First-principles data

| compound | system | theory | remark | E_th (thermochemical, 0 K) [eV] |
|---|---|---|---|---|
| gas-phase dissociative electron attachment e⁻ + SbMe2Ph → SbMePh + CH3⁻ | - | r2SCAN-D4//ωB97X-D3(BJ) | not checked against measurements | 2.34 |
| gas-phase dissociative ionization e⁻ + Pt(OH)(hfac) → Pt(OH)⁺ + hfac + 2 e⁻ | hfac: hexafluoroacetylacetonato | ωB97M-V//ωB97X-D3(BJ) | not checked against measurements | 12.60 |
| gas-phase dissociative ionization e⁻ + P(NHMe)3 → P(NHMe)2⁺ + NHMe + 2 e⁻ | - | r2SCAN-D4//ωB97X-D3(BJ) | not checked against measurements | 8.57 |
| gas-phase dissociative electron attachment e⁻ + Te(NH2)(NEt2) → Te(NEt2) + NH2⁻ | - | PBE0-D3(BJ)//ωB97X-D3(BJ) | not checked against measurements | 1.57 |
| gas-phase dissociative electron attachment e⁻ + Pt(CO)2(PMe3) → Pt(CO)2⁻ + PMe3 | - | ωB97M-V//ωB97X-D3(BJ) | not checked against measurements | 0.57 |
| the gas-phase dissociative electron attachment e⁻ + GeH3(hmds) → GeH3⁻ + hmds | hmds: bis(trimethylsilyl)amido | PBE0-D3(BJ)//ωB97X-D3(BJ) | not checked against measurements | 2.08 |
| gas-phase dissociative electron attachment e⁻ + PtMe2(PMe3) → PtMe(PMe3)⁻ + CH3 | - | r2SCAN-D4//ωB97X-D3(BJ) | not checked against measurements | 0.64 |
| gas-phase dissociative ionization e⁻ + Hf(OMe)4(thf) → Hf(OMe)3(thf) + OCH3⁺ (rearranged) + 2 e⁻ | thf: tetrahydrofuran | PBE0-D3(BJ)//ωB97X-D3(BJ) | not checked against measurements | 12.21 |
| gas-phase dissociative ionization e⁻ + Ru(NH2)(hfac)(CO)2 → Ru(hfac)(CO)2 + NH2⁺ + 2 e⁻ | hfac: hexafluoroacetylacetonato | PBE0-D3(BJ)//ωB97X-D3(BJ) | not checked against measurements | 13.21 |
| gas-phase dissociative electron attachment e⁻ + TeMe(NEt2) → TeMe⁻ + NEt2 | - | r2SCAN-D4//ωB97X-D3(BJ) | not checked against measurements | -0.18 |
| gas-phase dissociative ionization e⁻ + S(NHMe)(NEtMe) → S(NHMe)⁺ + NEtMe + 2 e⁻ | - | B2GP-PLYP-D3(BJ)//ωB97X-D3(BJ) | not checked against measurements | 10.17 |
| gas-phase dissociative electron attachment e⁻ + Y(NH2)(OiPr)2 → Y(NH2)(OiPr)⁻ + OiPr | - | ωB97M-V//ωB97X-D3(BJ) | not checked against measurements | 4.16 |
| the gas-phase dissociative ionization e⁻ + Ge(NMe2)3 → Ge(NMe2)2 + NMe2⁺ (rearranged) + 2 e⁻ | - | PBE0-D3(BJ)//ωB97X-D3(BJ) | not checked against measurements | 6.95 |
| gas-phase dissociative electron attachment e⁻ + SeMe(OSiMe3) → Se(OSiMe3)⁻ + CH3 | - | r2SCAN-D4//ωB97X-D3(BJ) | not checked against measurements | 0.43 |
| gas-phase dissociative ionization e⁻ + Ni(allyl)(hfac) → Ni(allyl) + hfac⁺ (rearranged) + 2 e⁻ | hfac: hexafluoroacetylacetonato | B2GP-PLYP-D3(BJ)//ωB97X-D3(BJ) | not checked against measurements | 15.07 |
| gas-phase dissociative electron attachment e⁻ + Hf(GeH3)(NMe2)3 → Hf(GeH3)(NMe2)2 + NMe2⁻ | - | ωB97M-V//ωB97X-D3(BJ) | not checked against measurements | 3.96 |